Simulation summary

Formula  Symmetry  System  Functional  Energy relative to the unstrained cell [meV/atom]  Mean in-plane stress, positive in tension [GPa]
HfFe2Pd9  P4/mmm  +1% biaxial strain parallel to (110)  PET-OMat-S (machine-learned potential)  2.791  2.884